DFT results

Q: What does r²SCAN give for N migration by the interstitial mechanism in Ru [P63/mmc] (remark: this method missed its lab check on diffusivities)?
A: The migration energy E_m along [001] excluding zero-point energy is 1.01 eV and the migration energy E_m along [001] including zero-point energy is 1.01 eV.